Calculations on the (010) surface of HfZrS4 in P21/c (9.4 Å film) with DFT-PBEsol yield a nearest-neighbor distance averaged over all atoms of 2.467 Å, a film thickness (nucleus to nucleus) of 8.730 Å and a shortest interatomic distance d_min of 2.424 Å.
Calculations on a V_Si⁰ center (site 1 of 7) in Si7C in C2/m, monoclinic (32-atom cell) with DFT-PBE yield an electronic DOS in a window of about ±0.4 eV centered on the Fermi energy of 0.146 states/eV per atom.
With DFT-PBE, we obtain for HfZrN2 in P4/mmm, tetragonal an electronic DOS in a window of about ±0.2 eV centered on the Fermi energy of 0.303 states/eV per atom and an average band velocity magnitude at EF of 10.27 10⁵ m/s.
Calculations on hcp rhodium metal(0001) in P6_3/mmc, hexagonal (10.8 Å film) with rSCAN yield an electronic DOS in a window of about ±0.2 eV centered on the Fermi energy of 1.631 states/eV per atom.
Calculations on CdZnTe2(11-20) in P3m1, trigonal (4.5 Å film) with PBE+D3 (remark: doubtful: it includes the strain energy of another functional's geometry) yield a surface formation energy of 0.4 J/m2.
Calculations on a V_As⁰ center (site 4 of 5) in In6AlP2As5 in P1, triclinic (28-atom cell) with DFT-PBEsol yield a mean outward displacement of first-shell atoms from the defect site of -0.311 Å and a maximum host-atom displacement of 0.730 Å.
Calculations on a Ga_Si center in trichromium silicide in Pm-3n, cubic (1 in 8) with DFT-PBEsol yield an electronic DOS in a window of about ±0.4 eV centered on the Fermi energy of 0.707 states/eV per atom.
With WC, we obtain for Ruddlesden-Popper strontium orthotitanate(001) (12.5 Å film) a calculated direct gap Eg,dir of 2.078 eV.
With DFT-PBEsol, we obtain for a Sn_Al center in tetragonal Pt3Al in P4/mbm, tetragonal (25% Sn) (remark: doubtful: the average over energy may be far from the value at the Fermi level itself, and can even change the other way) an electronic DOS in a window of about ±0.4 eV centered on the Fermi energy of 0.509 states/eV per atom.
With HSE06@PBE, we obtain for GeSi2N4 in P21/m a calculated Eg of 5.1 eV.
With DFT-r2SCAN, we obtain for Zn substituting for B (next to 3 N) in B4N3As in Pmm2 (1 in 16) a substitutional energy of 1.9 eV.
With DFT-PBE, we obtain for the (001) surface of rock-salt PbSe in Fm-3m (12.2 Å film) (remark: doubtful: it includes the strain energy of another functional's geometry) a surface formation energy of 0.2 J/m2.
With DFT-PBE, we obtain for ZrTiInN in P-6m2, hexagonal a ΔHf of -1.1 eV atom⁻¹.
With DFT-r2SCAN, we obtain for the (11-20) surface of TiNbInC in P-6m2 (6.3 Å film) a calculated Eg of 0.0 eV.
With PBE+D3(BJ), we obtain for Ga2PAs(100) in Pmn2_1, orthorhombic (4.0 Å film) (remark: doubtful: it includes the strain energy of another functional's geometry) a surface formation energy of 0.7 J/m2.
With DFT-PBEsol, we obtain for a V_Si⁰ center (site 2 of 3) in strontium disilicide in Pnma, orthorhombic (24-atom cell) a mean outward displacement of first-shell atoms from the defect site of 0.168 Å and a maximum host-atom displacement of 0.894 Å.
With DFT-PBEsol, we obtain for CoIr2(001) in C2/c, monoclinic (4.3 Å film) a nearest-neighbor distance averaged over all atoms of 2.529 Å, a film thickness (nucleus to nucleus) of 2.095 Å and a shortest interatomic distance d_min of 2.498 Å.
Calculations on a sheet of In2SeS in R3m, rhombohedral (2 layers) with BLYP+D3 yield a calculated Eg of 0.7 eV.
Calculations on AlGaO3(11-20) in R3c, rhombohedral (9.8 Å film) with WC yield an electron affinity (EA) of 4.8 eV.
With DFT-r2SCAN, we obtain for a Li_C center in a sheet of carbon (3.12% Li) a calculated largest Eg near the Fermi energy of 0.435 eV and a calculated HOMO-LUMO energy gap ΔEHL of 0.435 eV.
With DFT-PBEsol, we obtain for the (11-20) surface of InGa2Al2As5 in R3m (8.1 Å film) a calculated Eg of 1.0 eV.
Calculations on a neutral N vacancy (next to 1 Nb and 5 Ti) in Ti4NbN5 in C2/m (30-atom cell, from the pure elements) with DFT-PBE yield an E_f of 2.3 eV.
Calculations on Cs8BaPbBr12 in R-3, rhombohedral with HSE06@PBE yield a calculated Eg of 4.9 eV.
With DFT-r2SCAN, we obtain for eta-MgZn2 in P63/mmc (remark: doubtful: the k-mesh, or the interpolation on it, may be too coarse) a cell length a of 5.153 Å and a unit-cell parameter c of 8.372 Å. In the lab, it shows a = 5.2, c = 8.48 Å (hexagonal Laves (MgZn2 type), semicoherent disc precipitates in Mg alloy).